Calculated properties

compound; space group; theory; result
SrCa2In2Ge; Cmcm; r²SCAN; "NN In–Ge separation 2.83 angstrom; NN Ca–Ge separation 3.19 angstrom; NN Sr–Ge separation 3.31 angstrom"
monoclinic C15H18O5; P2_1; r²SCAN+rVV10; "NN H–O separation 0.97 angstrom; NN C–H separation 1.08 angstrom; NN C–O separation 1.23 angstrom; shortest C–C bond length 1.36 angstrom"
trigonal sodium manganese chromium fluoride NaMnCrF6; P321; r²SCAN+U; "NN Cr–F separation 1.91 angstrom; NN Mn–F separation 2.10 angstrom; NN Na–F separation 2.24 angstrom"
monoclinic rubidium samarium thulium oxide Rb2SmTmO4; P2/m; r²SCAN; "NN Tm–O separation 2.27 angstrom; NN Sm–O separation 2.36 angstrom; NN Rb–O separation 2.89 angstrom"
monoclinic strontium europium niobium oxide Sr2EuNbO6; P2_1/c; r²SCAN; "NN Nb–O separation 2.00 angstrom; NN Eu–O separation 2.29 angstrom; NN Sr–O separation 2.51 angstrom"
tetragonal VZnAl2 intermetallic; I-4m2; r²SCAN; "NN V–Al separation 2.62 angstrom; NN Zn–Al separation 2.62 angstrom"
monoclinic vanadium molybdenum germanide VMoGe4; C2/m; r²SCAN; "shortest Ge–Ge bond length 2.64 angstrom; NN V–Ge separation 2.67 angstrom; NN Mo–Ge separation 2.69 angstrom"
hexagonal Y3Mg3CuAgGa; P-6; r²SCAN; "NN Mg–Cu separation 2.78 angstrom; NN Mg–Ga separation 2.86 angstrom; NN Mg–Ag separation 2.87 angstrom; NN Y–Cu separation 3.02 angstrom"
tetragonal RbK2O(NO2); I4cm; r²SCAN; "NN N–O separation 1.27 angstrom; NN K–O separation 2.63 angstrom; NN Rb–O separation 2.68 angstrom"
BaCu2Te2; I4/mmm; r²SCAN+rVV10; "NN Cu–Te separation 2.65 angstrom; NN Ba–Te separation 3.57 angstrom"
tetragonal Ga2SnBi2 intermetallic; P4/mbm; r²SCAN+rVV10; "shortest Ga–Ga bond length 2.68 angstrom; NN Ga–Bi separation 3.05 angstrom; NN Sn–Bi separation 3.23 angstrom"
Li3Y3HfSe8; R-3m; r²SCAN; "NN Hf–Se separation 2.70 angstrom; NN Li–Se separation 2.81 angstrom; NN Y–Se separation 2.84 angstrom"
C7H8N2OS; P21/c; r²SCAN+rVV10; "NN H–N separation 1.04 angstrom; NN C–H separation 1.08 angstrom; NN C–O separation 1.23 angstrom; NN C–N separation 1.31 angstrom; NN C–S separation 1.72 angstrom"
MgHfPdIn; F-43m; r²SCAN; "NN Hf–Pd separation 2.91 angstrom; NN Mg–In separation 2.91 angstrom; NN Mg–Pd separation 2.91 angstrom"
tetragonal La2RuIr3Ga4 intermetallic; P-4m2; r²SCAN; "NN Ir–Ga separation 2.49 angstrom; NN Ru–Ga separation 2.49 angstrom; NN La–Ru separation 3.18 angstrom"
monoclinic yttrium scandium arsenide YSc5As6; C2/m; r²SCAN; "NN Sc–As separation 2.71 angstrom; NN Y–As separation 2.83 angstrom"